Computed values

| formula | system | functional | remark | mean length of the stretching bonds [Å] | Cartesian force constant between the bond's two atoms (along the bond) [eV/Å²] | share of the named motion in the band [%] |
|---|---|---|---|---|---|---|
| α-cristobalite SiO2(101) with a single-silanol density of 4.9 nm⁻² | band of the Si-O stretch of OH bonded to Si (mixed with the motion of the slab's own bonds; bend of OH bonded to Si; the higher in wavenumber of 2 such; 2 modes per cell) at the reacting site after the step O-H* + SiMe2(NMe2)2 → O-SiMe2(NMe2)* + HNMe2, cell covering 1.6 square nanometres | r2SCAN+rVV10 | the product may have lower forms | 1.618 | 26.9 | 65 |